DFT results

| compound | system | method | remark | result |
|---|---|---|---|---|
| InGaZnO4 (amorphous, quench rate = 270 K/ps) | O atom (bonded to 1 In and 2 Zn; to 1 In and 3 Zn without the defect; 2.76 Å from the defect) at an O vacancy (charge +2; the missing O was bonded to 1 In, 1 Ga and 1 Zn; nearest metals Zn at 2.0 Å, In at 2.3 Å, Ga at 2.5 Å, Zn at 3.1 Å and In at 3.3 Å) | r²SCAN | not checked against measurements; a learned potential made the glass; without the cell's charged background, about 0.2 eV higher per unit of positive charge; with the core hole its sign may differ | ΔEB(O 1s, initial state) with respect to the pristine-film O average 0.28 eV; ΔEB(O 1s, initial state) with respect to the same site in the defect-free cell 0.24 eV |
| NH3 adsorbed on amorphous SiO2 with 4.1 F per nm² | non-dissociative adsorption, θ = 0.69 nm⁻² | r2SCAN+rVV10 | one small patch, and a learned potential made the glass; the surface is metastable, as it has a lower form | E_def(surface) 1.05 eV; distortion energy of the adsorbate, E_dist,ads 0.00 eV; E_int between the deformed adsorbate and surface -1.65 eV; nonlocal vdW term of the adsorption energy -0.11 eV; zero-point vibrational energy difference upon adsorption 0.16 eV; highest adsorbate harmonic frequency 3577 1/cm |
| BaZrO3 perovskite | 0% biaxially strained (001) film, I4/mcm structure, pseudo-cubic axes a ≤ b, single-domain fixed-strain response at 0 K | r2SCAN+rVV10 with PBEsol's Born charges and ε∞ | not checked against measurements; its symmetry isn't settled | large-signal out-of-plane permittivity over ±1 MV/cm 48.2; out-of-plane induced polarization at 1 MV/cm 4.18 μC/cm2; stored energy density at an out-of-plane field of 1 MV/cm 2.07 J/cm³ |
| amorphous indium gallium zinc oxide with an atomic ratio of In:Ga:Zn = 3:1:1 | Ga atom (bonded to 4 O; 2.69 Å from the defect) at an O vacancy holding two H (charge +2; as one H on metal and a hydroxyl; the missing O was bonded to 2 In and 2 Zn; nearest metals In at 2.0 Å, Zn at 2.2 Å, In at 2.4 Å, Zn at 2.7 Å and Zn at 3.1 Å) | r²SCAN | such values missed their lab check; a learned potential made the glass | ⁷¹Ga QCC (C_Q) 18.1 MHz; asymmetry parameter η of the electric field gradient tensor 0.57 |
| hydroxylated α-Al2O3(0001) (15.3 bridging OH/nm²) | band of the bend of OH bonded to two Al (the 3rd highest in wavenumber of 3 such; one mode per cell) at the reacting site after the step O-H* + MoF6 → O-MoF5* + HF, supercell cross-section 1.4 nm² | r2SCAN+rVV10 | such values missed their lab check in r2SCAN+rVV10; the product may have lower forms | harm. freq. 775 1/cm |
| the gas-phase reaction GaMe2 → GaMe + Me | - | a collision-limit estimate on ωB97M-V//PBE0-D3(BJ) | not checked against measurements | log10 k∞ (s⁻¹), upper bound, 200 °C 1.6; log10 k∞ (s⁻¹), upper bound, 300 °C 4.3; log10 k∞ (s⁻¹), upper bound, 400 °C 6.1 |
| gas-phase dissociation Co(OAc)⁻ (rearranged) → Co + OAc⁻ | - | ωB97M-V//ωB97X-D3(BJ) | not checked against measurements | fragmentation energy at 0 K 1.95 eV |
| Gd/Ta co-substituted Pca2₁ HfO2 (Gd on 6.25% of cation sites, Ta on 6.25% of cation sites) | 0 GPa, one Hf28Gd2Ta2O64 quasirandom supercell, spatially uniform +P to −P switching, tetragonal pathway | r2SCAN+rVV10 | 4f levels left out | transition-state volume per cation 33.51 Å^3; calculated band gap Eg (at the transition state) 4.39 eV |